optB86b-vdW on r2SCAN geometries gives Ni diffusion via vacancies in Ti2CN (space group I41/amd) (ordered compound, not a random alloy, X_Ti–V_Ti pair (X = migrating atom)) (remark: the same calculation in r2SCAN missed its lab check) a diffusion activation energy at constant vacancy concentration of 3.19 eV.
LAK on r2SCAN geometries predicts that an O atom (bonded to 4 In; 3.78 Å from the defect) at an O vacancy (charge 0; the missing O was bonded to 2 In and 2 Zn; nearest metals In at 1.9 Å, In at 1.9 Å, Zn at 2.2 Å, Zn at 2.3 Å and Ga at 3.4 Å) in a-InGaZnO4 (cooling rate 3 K/ps) (remark: such values missed their lab check; a learned potential made the glass) has a C_Q(¹⁷O) of 1.37 MHz.
HSE06 gives Pt on Ge's site in Ge4Se3S (space group P-1) (an ordered alloy, on the 2i site with 1 S + 2 Se neighbours at a mean 2.53 Å, with the pure elements as reservoirs) (remark: a hybrid suits this metal reservoir poorly; not checked against measurements) an energy of defect formation with the Fermi level at the gap centre of 0.45 eV, a lowest-formation-energy charge state at midgap of 0.00 e, a formation energy at the VBM for charge state +1 of 0.35 eV, a formation energy at the VBM for charge state 0 of 0.45 eV and a formation energy at the VBM for charge state -2 of 2.05 eV.
r2SCAN with HSE06 band edges gives interstitial Au in Al7BN8 (space group Cm) (an ordered alloy) (remark: a lower state may be missing; spin-orbit coupling matters here, and is left out; less sure for a partly filled d or f shell; the host's gap may be too narrow) a (+/-) level relative to the valence band maximum of 3.77 eV and a (+/-) level's depth below the conduction band minimum of 1.32 eV.
harmonic transition-state theory on RPBE//rev-vdW-DF2 gives the reaction NiCp(NO)* → Ni(NO)* + (Cp)* on Si-terminated NiSi2(111) precovered with 5.2 CH3 per nm² (lateral cell area: 1.15 nm²) (remark: may be too fast, as any rise to the separated fragments isn't counted) a log10(sr) at 300 °C, with sr the reactive sticking coefficient without blocking by the layer of -22.5.
HSE06 ΔSCF predicts that an O atom (bonded to 2 Si at 1.74 to 1.75 Å and 1 Al at 2.05 Å; 3.2 Å from the defect's centre; 0.1 Å into the amorphous Al2O3 from the interface) at an O vacancy (charge +2; 2.8 Å into the amorphous Al2O3 from the interface) in a stack of Al2O3/Si(001) stack (remark: atoms' shifts narrowly missed their lab check; one small model of the interface; includes a wider rearrangement of the stack; not converged with the cell's size) has an O 1s core-level shift (CLS) referenced to the same atom in the defect-free cell of 1.52 eV.
r2SCAN+rVV10 gives the etch step F(g) → F (on its neighbour Si), with the surface's Si-Si parted (the first reaction of F• near the C-Si back bond of (*Si)2CF2; once the site has reacted with 1 F2; C in place of the reacting Si atom) on silicon (100)-(2×1) with a single fluorine on each dimer atom (A = 1.18 nm² per surface cell) (remark: its electronic state is in doubt; the etchant has already bound at the start; the saddle may be that of another motion) a ZPE correction to the transition-state energy (vs. separated reactants) of 0.02 eV.
r2SCAN+rVV10 predicts that an orthorhombic (Pca2_1) HfO2(001) ferroelectric capacitor with B-terminated ZrB2(0001) electrodes at zero bias (film: 8 cation layers, single domain, electrodes: AlB2-type ZrB2 strained to film, interfaces: abrupt, polarization reference: cubic fluorite) (remark: the same calculation in HSE06 missed its lab check) has a hole SBH at the interface on the head side of the polarization vector of 1.61 eV.
RPBE on rescaled rev-vdW-DF2 geometries gives Pt substituting for one Al atom in the outermost atomic layer of Al-terminated NiAl(100) (remark: the same calculation in rev-vdW-DF2 missed its lab check on pure metals) a segregation energy relative to the equivalent site 5.7 Å below the surface (negative if this site is favored) of -1.58 eV.
LAK on r2SCAN geometries predicts that a Zn atom (bonded to 4 O; 2.64 Å from the defect) at interstitial H (charge +1; as a hydroxyl; nearest metals Zn at 2.4 Å, Zn at 2.4 Å, Zn at 2.5 Å, Zn at 2.6 Å and In at 2.8 Å) in amorphous In-Zn oxide (In:Zn = 1:2) (remark: such values missed their lab check; a learned potential made the glass) has a ⁶⁷Zn NMR quadrupolar coupling parameter C_Q of -6.4 MHz.
PBEsol ΔSCF on r2SCAN+rVV10 geometries predicts that a Cl atom (in Cl4Ta; bonded to Ta; accepting an H bond from O; one of 3 alike) of the adsorbed product of the step O-H* + TaCl5 → O-TaCl4* + HCl on α-cristobalite SiO2(101) with 4.9 single silanols per nm² (coverage 0.61 per nm²) (remark: not checked against measurements; the product may have lower forms) has a Cl 2p3/2 core-electron binding-energy shift relative to molecular TaCl5 in the gas phase, Cl bound to Ta, mean over 5 atoms of -1.21 eV.
r²SCAN gives an O atom (bonded to 2 In and 1 Ga; 3.17 Å from the defect) at interstitial H (charge -1; as H on metal; nearest metals Ga at 1.9 Å, Ga at 2.0 Å, In at 2.0 Å, Zn at 2.6 Å and In at 3.3 Å) in amorphous indium gallium zinc oxide with an atomic ratio of In:Ga:Zn = 2:3:1 (remark: not checked against measurements; a learned potential made the glass; usually not the lowest form at this charge; without the cell's charged background, about 0.2 eV higher per unit of positive charge; with the core hole its sign may differ) an initial-state chemical shift of the O 1s binding energy from its mean in the defect-free film of -0.38 eV and a ΔEB(O 1s, initial state) with respect to the same site in the defect-free cell of 0.02 eV.
r²SCAN predicts that La on Zr's site next to Ti on Hf's site in HfZrO4 (space group Pc) (an ordered alloy, in its lowest form at each charge) (remark: the pair may not be bound; not checked against measurements) has a trace of the relaxation volume tensor for q = -3, EF at the VBM of 17.0 Å³ and a relaxation volume at charge -3, Fermi level at the bottom of the conduction band of 10.7 Å³.
r2SCAN+rVV10 gives the clean GaAs(110) surface with an adsorbed Zn_6 cluster (most favorable lying-down configuration) (remark: the flat form isn't level) a shortest intracluster Zn–Zn distance of 2.43 Å, a d_min to surface Ga of 2.45 Å, a Q_Bader of the cluster of 1.08 e, a net spin magnetization of the cluster by Hirshfeld partitioning of 0.0 μ_B and a cluster–support adhesion energy, E_adh (gas-phase cluster fixed in the adsorbed geometry as reference, positive for binding) of 5.46 eV.
r²SCAN predicts that the Co-Al compound CoAl (space group Pm-3m) (strained along the (100) plane normal, no lateral cell relaxation) (remark: run without spin, though a magnetic state lies lower at the highest stress) has a true stress σ at a tensile strain of 18% of 30.2 GPa, a true stress σ at a tensile strain of 21% of 32.2 GPa, a true stress σ at a tensile strain of 24% of 33.6 GPa and a true stress σ at a tensile strain of 27% of 34.8 GPa.
binary-encounter-Bethe (BEB) theory on G0W0 levels//ωB97X-D3(BJ) gives gaseous pyridazine (remark: not checked against measurements) an electron-impact total ionization cross section (TICS) at 70 eV of 12.4 Å², an electron-impact total ionization cross section (TICS) at 100 eV of 12.2 Å², an electron-impact total ionization cross section (TICS) at 200 eV of 9.85 Å², an electron-impact total ionization cross section (TICS) at 500 eV of 5.86 Å² and an electron-impact total ionization cross section (TICS) at 1000 eV of 3.57 Å².